formula, space group, system, functional, result
hexagonal Zr5Ge4, P6_3/mcm, "Mo substitutional on Zr (MoZr) (8-fold site), 1-in-20 replacement", r2SCAN-L, D(E) averaged from about 0.4 eV below to about 0.4 eV above EF 0.434 states/eV per atom
ScInSe2, R-3m, -, MS2, theoretical energy band gap 0.22 eV
(11-20)-oriented trigonal ordered In0.75Al0.25As0.5Sb0.5 surface, P3m1, thickness t = 10.9 Å, r2SCAN meta-GGA, electron affinity χ 3.88 eV
RuPt, P-6m2, "(11-20) surface, 5.5 Å film", DFT (PBEsol), theoretical energy band gap 0.00 eV
orthorhombic RbKMgSnTe4, I222, -, SevenNet-l3i5 (machine-learned potential), volume 36.8 A^3/atom
2H-niobium disulfide, -, -, MS2, D(E) averaged from about 0.4 eV below to about 0.4 eV above EF 0.694 states/eV per atom
U3Si, I4/mcm, "(101) surface, 9.7 Å film", r2SCAN meta-GGA, D(E) averaged from about 0.2 eV below to about 0.2 eV above EF 2.229 states/eV per atom
dinickel silicide, -, "thin (100)-oriented layer, thickness: approx. 8 Å", SCAN+rVV10, D(E) averaged from about 0.2 eV below to about 0.2 eV above EF 0.347 states/eV per atom
NbWSi3C5, P3m1, "neutral C-on-Si antisite (site 2 of 3), 40-atom cell, from the pure elements", DFT (PBEsol), formation energy E_f 4.17 eV
(11-20)-oriented hexagonal KInO2 surface, P6_3/mmc, thickness t = 5.0 Å, DFT (PBEsol), theoretical energy band gap 1.79 eV
tetragonal PdCu2, I4/mmm, -, PET-OMAD-S (machine-learned potential), volume 12.4 A^3/atom
Al5P2AsSb2, Imm2, -, HSE06 hybrid DFT, theoretical minimum direct energy gap 1.322 eV; harmonic average of the effective mass of holes over crystal directions 0.317 m_e
cubic Ba2UNiO6, Fm-3m, -, PBEsol+U, ν_VRH 0.310; polycrystalline longitudinal sound velocity 5.086 km/s; polycrystalline transverse sound velocity 2.668 km/s; Debye temperature from elastic constants 367.9 K
Ti3Nb2Ru5, P4/mmm, "(101) surface, 6.0 Å film", r2SCAN meta-GGA, surface energy γ 2.92 J m-2
Rb2NaMnF6, I4/mmm, "(100) surface, 8.8 Å film", HSE06 hybrid DFT, mean nearest-neighbour (NN) spacing 2.151 Å; height difference between the highest and lowest nuclei in the film 8.428 Å; closest atom–atom distance 1.813 Å
vacancy-ordered double perovskite rubidium hafnium chloride, Fm-3m, "Sc substitutional on Hf (ScHf), 1-in-4 replacement", DD-PBE0, theoretical widest gap in the density of states around EF 5.244 eV; highest spin moment of any atom 0.120 Bohr magnetons